Computed values

Interstitial C in TiSi (Pnma) (most stable site, C next to 2 Si and 4 Ti, C taken from diamond) was studied in r2SCAN (remark: not checked against measurements), where its solution energy (without zero-point energy) equals 1.66 eV.